Q: What does r2SCAN on HSE06 geometries give for a boron-on-gallium substitution complexed with a gallium monovacancy (BGa–VGa) in ZB gallium arsenide (charge -2, spin 1/2, about Cs symmetry, nucleus: As with 3 Ga at 2.42 to 2.45 Å, 3.78 Å from the atom with the most spin, mean of 2 alike)?
A: The quadrupole coupling constant e²qQ/h of ⁷⁵As is -47.9 MHz and the ∫(ρ↑ − ρ↓) dV over the atom's Voronoi cell is 0.043 electrons.